Compound	Space group	Theory	C$_{abs}$/V of a small sphere in water (400–700 nm) [μm²/μm³]	C$_{abs}$/V of a small sphere in water (700–1350 nm) [μm²/μm³]
Sr$_{2}$Rh$_{3}$CuSn$_{4}$	#115	r²SCAN	31	5.7
BaMgPd	#129	r²SCAN	26	5.8
Cu$_{2}$CoTe$_{3}$	#12	r²SCAN	22	7.0
HfNbMo$_{2}$	#123	r²SCAN	15	3.2
Y$_{2}$Rh$_{6}$B	#225	r²SCAN	16	4.7
SrCaCuGe$_{3}$	#69	r²SCAN	11	5.0
AuZn$_{7}$	#225	r²SCAN	8.7	0.77
Pd$_{2}$RhSi	#69	r²SCAN	14	4.1
Mg$_{3}$Ni$_{2}$Ga	#227	r²SCAN	14	4.5
Zr$_{3}$PdPt$_{2}$Zn$_{2}$In	#38	r²SCAN	14	5.0
Ti$_{5}$VCo$_{4}$	#123	r²SCAN	8.7	5.3
La6Ge2PSe3	C2/m	r2SCAN+rVV10	13	7.5
Mg$_{2}$ZrRh$_{4}$Ga	#123	r²SCAN	14	5.2
YZrP	I4/mmm	r²SCAN	18	6.7
NbPd8Cu2	C2/m	r²SCAN	12	2.8
VNiCuZn	#99	r²SCAN	13	4.7
ErPtGe	#62	r²SCAN	16	7.8
Ca$_{3}$Pt$_{3}$Si	#12	r²SCAN	22	6.7
MgRhCuZn	#216	r²SCAN	26	5.6
Sn$_{3}$Sb$_{4}$	#166	r2SCAN+rVV10	5.3	1.2
VRh6Sn	P4/mmm	r²SCAN	7.6	2.2
ScZrB$_{24}$	#166	r²SCAN	12	18
Rh$_{4}$GeSb$_{3}$	#6	r²SCAN	12	3.8
Ca$_{3}$AgAu$_{2}$	#123	r²SCAN	42	6.8
Y$_{3}$Al	#221	r²SCAN	24	3.9
Ni$_{4}$Cu$_{9}$Al$_{11}$	#65	r²SCAN	11	4.4
Ti$_{3}$MnCu$_{2}$Al$_{3}$	#189	r²SCAN	13	3.4
Zr5NiAs3	P63/mcm	r²SCAN	15	5.3
Zr$_{2}$MoIr	#123	r²SCAN	11	4.9
MgRh$_{2}$B$_{2}$	#70	r²SCAN	14	5.6
Ca$_{2}$Ag$_{6}$Al$_{3}$	#167	r²SCAN	22	4.0
Ba$_{2}$Mg$_{3}$In	#166	r²SCAN	26	6.2